Crystal	Case	Method	Remark	Average anion displacement relative to the cations [Å]	Effective anion charge averaged over the switching path [e]
polar orthorhombic (Pca21) ZrO2 with Al on 6.25% of the cation sites and compensating vacancies on 1.56% of the O sites	(111) film at -1% biaxial strain, one quasi-random Zr30Al2O63 cell, uniform polarization reversal with the polar and spacer layers swapping roles	r2SCAN+rVV10	the polar phase is strongly distorted	0.410	-1.97
polar orthorhombic (Pca21) ZrO2 with Y on 3.12% of the cation sites, Sc on 3.12% of the cation sites and compensating vacancies on 1.56% of the O sites	stress-free, one quasi-random Zr30YScO63 cell, uniform polarization reversal with oxygen crossing the cation planes, through Pbcm	r2SCAN+rVV10	-	0.713	-2.01
polar orthorhombic (Pca21) ZrO2 with Bi on 6.25% of the cation sites and compensating vacancies on 1.56% of the O sites	stress-free, one quasi-random Zr30Bi2O63 cell, uniform polarization reversal with the polar and spacer layers swapping roles	r2SCAN+rVV10	-	0.522	-1.95
Hf0.5Zr0.5O2 (polar orthorhombic Pca2₁) doped with Ca on 3.12% of the cation sublattice and charge-balanced by vacancies on 1.56% of O sites	(001) film, +1% biaxial strain, Zr16Hf15CaO63 SQS cell, homogeneous polarization switching via Pbcm with O crossing the cation planes	r2SCAN+rVV10	-	0.710	-2.04
polar orthorhombic (Pca21) Hf0.5Zr0.5O2 with Y on 3.12% of the cation sites, Sc on 3.12% of the cation sites and compensating vacancies on 1.56% of the O sites	stress-free, one quasi-random Hf15Zr15YScO63 cell, uniform polarization reversal through the tetragonal structure	r2SCAN+rVV10	-	0.542	-1.96
Hf0.5Zr0.5O2 (polar orthorhombic Pca2₁) doped with Sc on 6.25% of the cation sublattice and charge-balanced by vacancies on 1.56% of O sites	(111) film, +2% biaxial strain, Hf15Zr15Sc2O63 SQS cell, homogeneous polarization switching via Pbcm with O crossing the cation planes	r2SCAN+rVV10	-	0.753	-2.02
HfO2 (polar orthorhombic Pca2₁) doped with Sr on 3.12% of the cation sublattice and charge-balanced by vacancies on 1.56% of O sites	(111) film, -2% biaxial strain, Hf31SrO63 SQS cell, homogeneous polarization switching with polar and spacer layers interchanged	r2SCAN+rVV10	-	0.558	-1.95
ZrO2 (polar orthorhombic Pca2₁) doped with Nd on 6.25% of the cation sublattice and charge-balanced by vacancies on 1.56% of O sites	stress-free, one SQS (Zr30Nd2O63), homogeneous switching, polar layers become spacers and spacers become polar	r2SCAN+rVV10	-	0.514	-1.97